DFT results

LDA predicts that the CaZrO3(010) surface in Cmcm, orthorhombic (15.5 Å film) (remark: doubtful: it includes the strain energy of another functional's geometry) has a surface energy per unit area of 1.62 J m⁻².
vdW-DF3-opt2 gives a (100) film of La2IrGe (about 11 Å thick (on the ordered crystal's own axes), with Y for the outermost La) a vacuum work function of 3.66 eV.
r2SCAN predicts that BaSr2Fe3O9 in P-3m1, trigonal has an E_f of -2.25 eV per atom.
HSE06 predicts that the point defect v_As⁰ (next to 3 Ir and 6 Zr) in ZrIrAs in P31m, trigonal (27-atom cell) has an electronic DOS in a window of about ±0.4 eV centered on the Fermi energy of 0.404 states/eV per atom.
PBEsol predicts that ScSbO3 in R3m has a harmonic mean of the directional hole effective masses of 1.668 m_0.
r2SCAN gives the point defect Pd_Ni⁰ in PdNi2Si2 in P4/mbm, tetragonal (30-atom cell, from the pure elements) a defect formation enthalpy ΔHf of 0.30 eV.
r2SCAN predicts that In2GaN3 in P-3m1, trigonal has a cell volume per atom of 11.6 Å³ per atom.
HSE06 predicts that FeRh2In in Fm-3m, cubic has an electronic DOS in a window of about ±0.2 eV centered on the Fermi energy of 0.187 states/eV per atom, a spin polarisation near the Fermi level of 97.06 % and a highest spin magnetic moment among all atomic sites of 3.734 μB.